First-principles data

Q: What does HSE06 give for a Ga atom (bonded to 3 N at 2.01 to 2.03 Å; 0.0 Å from the defect's centre; 0.5 Å into the Al0.25Ga0.75N from the interface at the metal face (0001) of Al0.25Ga0.75N) at a Ga dangling bond (backed by three N) (charge 0; spin moment 1 μB; 0.5 Å into the Al0.25Ga0.75N from the interface at the metal face (0001) of Al0.25Ga0.75N) in a stack of Al0.25Ga0.75N with SiO2 films on its polar faces (remark: one small model of the interface)?
A: The intrinsic-atomic-orbital (IAO) charge of Ga (ground state) is 0.63 e.

Task: estimate the HSE06 result for a Ga atom (bonded to 3 N at 1.96 to 2.00 Å; 0.0 Å from the defect's centre; 0.7 Å into the GaN from the interface at the Ga face (0001) of GaN) at a Ga dangling bond (backed by three N) (charge 0; spin moment 1 μB; 0.7 Å into the GaN from the interface at the Ga face (0001) of GaN) in a stack of GaN with SiO2 films on its polar faces (remark: one small model of the interface).
Answer: intrinsic-atomic-orbital (IAO) charge of Ga (ground state) 0.62 e